DFT results

According to r2SCAN+rVV10, a t-HfO2 (112) slab in vacuum (P42/nmc, 10 cation layers) (orientation given in the axes of a 3.6 × 3.6 × 5.2 Å cell, both faces clean) (remark: not checked against measurements; it may have no barrier to the lower form; only metastable) has an effective coordination number in cation layer 2 from the surface, averaged over both faces of 5.9.